compound; symmetry; theory; S-wave velocity of the polycrystalline material [km s⁻¹]; θ_D from elastic constants [K]
monoclinic YScGe2O7; C2; PBEsol; 2.944; 419.5
monoclinic Pb2Si3Ge3; Cm; PBEsol; 2.305; 259.6
monoclinic CsK3Au2BiSb; Pm; PBEsol; 1.104; 111.9
tetragonal indium aluminum phosphide (InAl4P5); I-4; PBEsol; 3.817; 456.6
hexagonal intermetallic YNi3Mn2; P6/mmm; PBEsol; 3.171; 435.2
monoclinic GeSi5; P2/m; r²SCAN; 4.849; 582.8
Sc2Co4BCSi2; Amm2; HISS; 4.965; 734.9
orthorhombic intermetallic Ti3Ag5; Amm2; EAM (force field); 2.007; 259.2